| Crystal | Space group | Case | Theory | Remark | Surface energy [J/m2] |
|---|---|---|---|---|---|
| Sc2Au2Zn3 | C2/m | (100) surface, 13.2 Å film | hybrid DFT (HSE06) | doubtful: it includes the strain energy of another functional's geometry | 1.4 |
| NiAl2 | C2/m | (100) surface, 19.2 Å film | EAM (force field) | - | 1.3 |
| Sc$_{2}$Ti$_{2}$Sn$_{2}$N | I4/mmm | (001) facet, 22.1 Å film | DFT-LDA | doubtful: it includes the strain energy of another functional's geometry | 0.8 |
| Ti2PBi | P63/mmc | (11-20) surface, 7.3 Å film | DFT (r2SCAN) | - | 1.4 |
| CdHgS$_{2}$ | I-42d | (110) facet, 4.1 Å film | HISS | doubtful: it includes the strain energy of another functional's geometry | 0.3 |
| Ni$_{2}$InGa$_{2}$ | P-3m1 | (10-10) facet, 11.0 Å film | r2SCAN+rVV10 | - | 1.8 |
| CsCl-type OsAl | - | (110) facet, 8.5 Å film | DFT (PBEsol) | - | 2.7 |
| Pr$_{2}$O$_{2}$Te | I4/mmm | (100) facet, 5.9 Å film | DFT (PBEsol) | - | 1.1 |